Calculated properties

r2SCAN+rVV10 predicts that La₂CoTiS₅ (space group Cmc2₁) has a theoretical density of 4.97 g/cm3, an energy above the lowest-energy combination of other phases of 22 meV per atom and a cohesive energy (E_coh) of 5.67 eV per atom.

r2SCAN+rVV10 gives Te₂S (space group P3m1) a theoretical density of 5.57 g/cm3, an energy above the lowest-energy combination of other phases of 77 meV per atom and a cohesive energy (E_coh) of 2.62 eV per atom.

r2SCAN+rVV10 predicts that ordered Ge₀.₅Si₀.₅ (space group R3̄m) has a theoretical density of 3.95 g/cm3, an energy above the lowest-energy combination of other phases of 9 meV per atom and a cohesive energy (E_coh) of 4.43 eV per atom.

r2SCAN+rVV10 gives GeWTe₃ (space group P2/m) a theoretical density of 7.37 g/cm3, a cohesive energy (E_coh) of 3.91 eV per atom and an electronic density of states at the Fermi level N(E_F) of 0.163 per eV per atom.